Li8 N2 Te1 [I41md, tetragonal] by DFT-r2SCAN => mean atoms-in-molecules (AIM) charge on Li 0.85 e, mean atoms-in-molecules (AIM) charge on N -2.50 e, mean atoms-in-molecules (AIM) charge on Te -1.81 e
Co2 Ga1 Nb2 Sb1 [I-42d, tetragonal] by DFT-HSE06 => computed min. direct gap 1.26 eV, computed band gap with SOC 1.23 eV, computed direct band gap with SOC 1.23 eV
Pt2 Se2 Y7 [Imm2, orthorhombic] by DFT-r2SCAN => interband part of Im ε(ω) at a photon energy of 0.5 eV 35, interband part of Im ε(ω) at a photon energy of 0.75 eV 30, interband part of Im ε(ω) at a photon energy of 1 eV 24, interband part of Im ε(ω) at a photon energy of 1.25 eV 21, interband part of Im ε(ω) at a photon energy of 1.5 eV 20, interband part of Im ε(ω) at a photon energy of 2 eV 13
Ge1 Mo1 O6 Ti1 [P-31c, trigonal] by r2SCAN+U => shear modulus of elasticity 82.9 GPa, E-modulus 223 GPa, Poisson coefficient 0.34, D_calc 5.56 g cm⁻³, inverse volume compressibility 234 GPa, AU 0.31